[r²SCAN+rVV10] AuSe₂ (P-3m1, #164): transport spin polarisation Pt (negative for minority spin) = 0.0 %, root-mean-square Fermi speed ⟨v_F²⟩^(1/2) = 10.07 10⁵ m/s, ħω_p (minimum over directions) = 7.63 eV, product of bulk resistivity and electron mean free path = 8.5 10⁻¹⁶ Ω m², minimum ρλ over the transport axes = 7.8 10⁻¹⁶ Ω m², ρλ along the worst axis = 8.9 10⁻¹⁶ Ω m²
[r²SCAN] CsRh3PbS2 (R-3m): transport spin polarisation Pt (negative for minority spin) = 0.0 %, ħω_p (minimum over directions) = 0.40 eV, free-carrier plasma frequency along the direction where it is highest = 2.04 eV, product of bulk resistivity and electron mean free path = 39.1 10⁻¹⁶ Ω m², minimum ρλ over the transport axes = 26.8 10⁻¹⁶ Ω m², ρλ along the worst axis = 497.2 10⁻¹⁶ Ω m²